Compound; Space group; System; Theory; Average distance from each atom to its closest neighbor [Å]; Slab thickness d between the centres of the outermost atoms [Å]; Minimum interatomic distance [Å]
Mg₄Pt₂PdAu(101̄0) surface; No. 166; slab thickness = 6.5 Å; r2SCAN; 2.644; 5.239; 2.503